DFT results

Formula & Case & Functional & Remark & Result \\
\hline
clean RuAl(110) slab & surface Ru atom (bonded to H, 6 Al and 4 Ru; level with the adsorbate-free surface's top heavy atom; one of 2 alike) beside intact adsorbed Al(NMe2)3, surface coverage 1.00 nm⁻² & r2SCAN ΔSCF on r2SCAN+rVV10 geometries & its lab check passed, but had no case like this; its calibration, in a metal, may not carry over & core-level Ru 3d5/2 binding energy (from the Fermi level, calibrated to one measured line) 278.59 eV \\
clean Ru(0001) & Ru atom (in C9H10O3Ru; bonded to 4 C and O, and to 2 Ru of the surface) of reacted tricarbonyl(2,3-dimethylbutadiene)ruthenium (split into C8H10O2Ru (on Ru) and CO (on Ru)), surface coverage 0.99 nm⁻² & RPBE ΔSCF on r2SCAN+rVV10 geometries & its lab check passed, but had no case like this; other products may be lower; less sure for a transition metal in a compound & core-level Ru 3d5/2 binding energy (from the Fermi level, calibrated to one measured line) 280.21 eV; core-level Ru 3d5/2 binding-energy shift (relative to the substrate's own line) 0.22 eV \\
clean RuO$_2$(110) slab & surface Ru atom (bonded to 6 O; 1.1 Å below the surface's top heavy atom; one of 6 alike) & PBEsol ΔSCF on r2SCAN+rVV10 geometries & its calibration, in a metal, may not carry over & core-level Ru 3d5/2 binding energy (from the Fermi level, calibrated to one measured line) 281.00 eV \\
non-crystalline SiO$_2$ carrying 4.1 OH per nm² of surface & Ru atom (in a molecule with no bond to the surface; bonded to 10 C) of intact adsorbed (2,4-dimethylpentadienyl)(ethylcyclopentadienyl)ruthenium, surface coverage 0.69 nm⁻² & r2SCAN ΔSCF on r2SCAN+rVV10 geometries & its lab check passed, but had no case like this; one small patch, and a learned potential made the glass; the surface is metastable, as it has a lower form; its calibration, in a metal, may not carry over; less sure for a transition metal in a compound & core-level Ru 3d5/2 binding energy (from the vacuum level of the adsorbate-free surface, calibrated to one measured line) 285.87 eV \\